DFT results

* Ga<sub>2</sub>CaS<sub>3</sub>Se [P1, #1]: HSE06 hybrid DFT volume 24.9 Å³ per atom
* ZnMg<sub>4</sub>S<sub>3</sub>Se<sub>2</sub> [R3m, #160], (0001) in-plane biaxial strain of +0.5%: PET-OMat-S (machine-learned potential) energy relative to the unstrained cell 0.357 meV/atom, mean in-plane stress, positive in tension 0.480 GPa
* rubidium potassium silver phosphide (RbKAgP) [P2<sub>1</sub>/m, #11]: N12 (remark: doubtful) hole mass (harmonic mean over directions) 2.518 m_e
* W-Rh compound W<sub>3</sub>Rh [Fm-3m, #225]: HISS lowest optical phonon at the zone centre (negative if imaginary) -124.5 cm⁻¹